Within TM, MgLa2HfO6 (R-3) is found to have a heat of formation of -3.49 eV per atom.
La2CuP2O (C2/m) was studied in DFT (r2SCAN), where its heat of formation equals -1.97 eV per atom.
Within PET-OMat-S (machine-learned potential), MgHg5S2Te4 (P3m1) is found to have a heat of formation of -0.23 eV per atom.
Pb2HfTiO6 (Fm-3m) was studied in DFT (r2SCAN), where its heat of formation equals -2.62 eV per atom.
FeCoSi (P63/mmc) was studied in MACE-MPA-0 (machine-learned potential), where its heat of formation equals -0.37 eV per atom.
Within DFT (PBEsol), Hf3Ta2CrN6 (P3m1) is found to have a heat of formation of -1.40 eV per atom.
Lu4CGa2 (I4/mmm) was studied in r²SCAN+D3(BJ)-ATM, where its heat of formation equals -0.57 eV per atom.
Within DFT (PBEsol), Pd5InSb (P4/mmm) is found to have a heat of formation of -0.48 eV per atom.
Zn2HfSnO6 (R3) was studied in SevenNet-0 (machine-learned potential), where its heat of formation equals -2.12 eV per atom.
Ru13Sn3 (Pm-3m) was studied in DFT (r2SCAN) (remark: doubtful), where its heat of formation equals 0.30 eV per atom.
Within hybrid DFT (HSE06), HfTa2Rh3Zn6 (Cmm2) (remark: doubtful: it includes the strain energy of another functional's geometry) is found to have a heat of formation of -0.39 eV per atom.
Within LAK, TaMoReSe6 (Cm) (remark: doubtful: it includes the strain energy of another functional's geometry) is found to have a heat of formation of -0.63 eV per atom.
InGa3Al2N6 (R3) was studied in PBEsol+D3 (remark: doubtful: it includes the strain energy of another functional's geometry), where its heat of formation equals -0.98 eV per atom.
Within DFT (r2SCAN), PbCuSbTe3 (P21/m) is found to have a heat of formation of -0.20 eV per atom.
ZrPt2 (Immm) was studied in AM05 (remark: doubtful: it includes the strain energy of another functional's geometry), where its heat of formation equals -0.98 eV per atom.
CoAl2Sn2 (C2/m) was studied in DFT (PBEsol), where its heat of formation equals -0.08 eV per atom.